DFT results

KBaHgAs (space group F4̄3m, #216) was studied in r2SCAN+rVV10, where its closest Ba–As contact distance equals 3.44 Å, its closest Ba–Hg contact distance equals 3.44 Å and its closest K–Hg contact distance equals 3.44 Å. C12H14N4O2 (space group P21/c) was studied in r2SCAN+rVV10 shifted to the HSE06 gap, where its n at 589 nm along the indicatrix axis 18° from the crystallographic c axis equals 1.71, its refractive index along the b axis at 589 nm equals 1.80 and its real part of the refractive index at 589 nm with the electric field 12° off the a axis equals 1.93. Within r²SCAN, La₃PtAu₂ (space group Immm, #71) is found to have a La 5d projected DOS at the Fermi level (states/eV per La atom) of 0.79, a La 4f projected DOS at the Fermi level (states/eV per La atom) of 0.085, a Pt 5d projected DOS at the Fermi level (states/eV per Pt atom) of 0.044 and an Au 5d projected DOS at the Fermi level (states/eV per Au atom) of 0.030. Within r2SCAN shifted to the HSE06 gap+SOC, ordered Rb₀.₈Li₀.₂I (space group R3̄m, #166) is found to have a direct absorption onset at α = 1 μm⁻¹ of 4.50 eV, a calculated optical absorption onset relative to Eg of 0.04 eV, a direct absorption onset at α = 10 μm⁻¹ of 5.47 eV, an α_direct at λ = 589 nm of 0.00 per μm and an ideal solar cell efficiency for a 0.5 μm thick absorber with direct absorption only of 0.0 %. Within r2SCAN+rVV10, Ta₂PtSe₇ (space group C2/m, #12) is found to have a heat of formation of -0.72 eV per atom. Within r²SCAN, La₂YbPdPt₂Sn₃ (space group Amm2, #38) is found to have a 4f orbital population per Yb atom (occupied states) of 13.7, an Yb 4f-band center vs. EF (occupied states) of -0.60 eV, a 4d orbital population per Pd atom (occupied states) of 9.2, a Pd 4d-band center vs. EF (occupied states) of -3.58 eV, a 5d orbital population per Pt atom (occupied states) of 9.0 and a Pt 5d-band center vs. EF (occupied states) of -3.38 eV. Within r²SCAN, Mg₄PtAg (space group C2/m, #12) is found to have a plasma frequency of 6.48 eV, an RMS Fermi velocity of 10.1 ×10⁵ m/s, a λ × ρ0 of 12.3 ×10⁻¹⁶ Ω m², a minimum plasma frequency of 5.79 eV, a plasma frequency along the direction where it is highest of 7.11 eV and a resistivity × MFP along the best axis of 10.8 ×10⁻¹⁶ Ω m². P₂S₃ (space group P2₁/c, #14) was studied in r2SCAN+rVV10, where its band gap pressure coefficient equals -121 meV/GPa, its calculated V(dE_g/dV) equals 1.64 eV, its calculated direct-gap volume deformation potential aV equals 0.38 eV and its bulk modulus B equals 13.6 GPa.